| formula | space group | functional | bulk modulus B [GPa] |
|---|---|---|---|
| tetragonal CaRu2Zn2C | P4/mmm | r2SCAN | 143 |
| tetragonal Ca3Fe2Zr2SiO12 | I41/acd | r2SCAN+U | 128 |
| orthorhombic Li2CuO2 | Immm | r2SCAN | 100 |
| Zr2Cr3Fe | Amm2 | r2SCAN | 85 |